First-principles data

[DFT (PBEsol)] Pb5S2SeTe2 [R-3m]: harmonic mean of the directional hole effective masses = 0.111 m_0